Nb₃Ra₂FrO₁₀ (P4/mmm) by r2SCAN → formation enthalpy -3.0 eV/atom
Co₄NbTa (F-43m) by r2SCAN → formation enthalpy -0.1 eV/atom
C₂H₈CdCl₃N (P2₁/c) by r2SCAN+rVV10 → formation enthalpy -0.6 eV/atom
GaZrPd₂ (Pmmn) by r2SCAN → formation enthalpy -0.8 eV/atom